Calculated properties

We ran rev-vdW-DF2//r2SCAN+rVV10 on the reaction O-H* + AlCl3 → O-AlCl2* + HCl (first ligand exchange) on Ge(100)-(2×1), OH + H on every dimer, non-alternating (all OH on the same side of the dimer row) (periodic surface cell, 1.28 nm²) (remark: not checked against measurements) and found that its adsorption energy prior to reaction, negative for binding is -2.19 eV, its E(separated products) − E(separated reactants) is -1.13 eV, its reaction energy from separated reactants to adsorbed products, before desorption is -1.37 eV and its E_des (product) is 0.23 eV.
When the reaction Rh(C2H5)(CO)2* → Rh(C2H4)(CO)2* + H* on Al/Rh-terminated RhAl(110) is calculated with harmonic transition-state theory on RPBE//rev-vdW-DF2 (remark: the barrier may be too low, as DFT didn't follow the whole path), the log10 kf(200 °C) in s⁻¹ is 8.6, the log10 kf(300 °C) in s⁻¹ is 9.3, the log10 kf(400 °C) in s⁻¹ is 9.8 and the log₁₀(k_−1/s⁻¹), reverse step, per site with θ = 1 for each reacting adsorbate, T = 300 °C is 4.7.
We ran B2GP-PLYP-D3(BJ)//ωB97X-D3(BJ) on the gas-phase dissociative ionization e⁻ + GaMe2(NEt2) → GaMe2 + NEt2⁺ (rearranged) + 2 e⁻ (remark: not checked against measurements) and found that its minimum energy thermochemically required for the reaction at 0 K is 8.53 eV.
When S on O's site next to Sn on Zn's site in wurtzite ZnO [P63mc] (charge +2, atom: S with 3 Zn at 2.28 to 2.29 Å and 1 Sn at 2.41 Å, part of the defect) is calculated with HSE06 ΔSCF on r2SCAN geometries (remark: such values missed their lab check, which had only other elements), the ΔEB(S 2p) relative to S_O (q = 0) is 1.40 eV.
When the hydrogen interstitial (H_i) in the vicinity of the Si(001)–SiO₂ interface (structural model 3) (depth of 0.5 Å in amorphous SiO₂ from interface 1, 1 Si neighbor(s) in charge state +1, 1 Si neighbor(s) in charge state -1) is calculated with HSE (remark: one site in one model), the total spin moment in charge state -1 is 0.00 μ_B, the nearest-neighbor distance of the H atom, to Si, charge state -1 is 1.488 angstrom and the q_IAO(H), charge state -1 is -0.18 e.
We ran GGA-PBEsol on O at the Σ19 symmetric tilt grain boundary of bcc Mo with boundary plane (116) and tilt axis [11̄0] (areal solute density 1/0.61 nm⁻²) (remark: only its sign in r2SCAN was checked against measurements) and found that its free-surface minus interface segregation energy per solute atom (Rice-Wang, negative = embrittling), with the solute at its as-cleaved surface site is -1.10 eV.
When interstitial B in diamond cubic Si [Fd-3m] (charge +1) is calculated with PBEsol (partly with r2SCAN force constants) + T-matrix (remark: not checked against measurements; from a small supercell, whose images affect the defect strongly), the resonance frequency for phonon scattering is 6.5 THz.
We ran rev-vdW-DF2 on substitutional W on one Si site 4.4 Å below the Si-terminated C54-TiSi₂(111) surface (lattice parameters a < b < c) (remark: this method missed its lab check on pure metals; the clean surface is partly reconstructed) and found that its formation energy of substitutional W on the Si site (referenced to the elemental solids) is 1.95 eV.
We ran r2SCAN-D4/SMD//B3LYP-D4 on the aqueous cleavage of the Ge-Si bond of GeH2(OH)-SiH3 (a cluster model of SiGe) by HF2⁻ (3 further explicit waters, etchant at 1 mol/L, direct path with no adduct) (remark: this method missed its lab check) and found that its reactant-complex free energy at 25 °C, referenced to the free reactants is 16.6 kJ mol⁻¹, its Gibbs energy at 25 °C of transition state 1 (Ge–F formation with Ge–Si scission) with respect to the infinitely separated reactants is 138.0 kJ mol⁻¹, its relative Gibbs energy ΔG of the intermediate (bond cleaved, incoming group bound to the central atom, 25 °C, separated reactants as zero) is 130.5 kJ mol⁻¹, its Gibbs free energy of TS2 (2 H transfers) relative to the separated reactants at 25 °C is 129.3 kJ mol⁻¹ and its free energy of the product complex with respect to the isolated reactants at 25 °C is -11.6 kJ mol⁻¹.
When interstitial F in a-InGaZnO₄ cooled at a rate of 3 K ps⁻¹ (at a site where it rests at charge -1 as a fluoride ion, with F bonded to Zn at 2.05 Å, Zn at 2.20 Å, In at 2.31 Å, In at 2.51 Å, Fermi level at the conduction band minimum, against ½F2) is calculated with HISS (remark: a learned potential made the glass; not checked against measurements; one site in one model; includes a lasting rearrangement of the glass), the formation energy of the defect in the -1 charge state is -3.71 eV.
When the gas-phase reaction [Al(OEt)3]2 → 2 Al(OEt)3 is calculated with a collision-limit estimate on PBE0-D3(BJ) (remark: not checked against measurements), the log10 of an upper bound on the high-pressure rate constant in s⁻¹ at 200 °C is -9.9, the log10 of an upper bound on the high-pressure rate constant in s⁻¹ at 300 °C is -4.5 and the log10 of an upper bound on the high-pressure rate constant in s⁻¹ at 400 °C is -0.8.
When gaseous WI6 (name: tungsten hexaiodide) is calculated with ωB97M-V//ωB97X-D3(BJ) (remark: not checked against measurements; far from the other functionals; probably a little low, as the bonds to iodine come out too short), the anion vertical electron detachment energy (VEDE) is 4.59 eV.